Computed values

CdO₅Se₂ (C2/c, No. 15)
functional: r2SCAN
elastic constant C11: 91.9 GPa
elastic constant C12: 44.4 GPa
elastic constant C13: 10.5 GPa
elastic constant C22: 105 GPa
elastic constant C23: 19.4 GPa
elastic constant C33: 40.0 GPa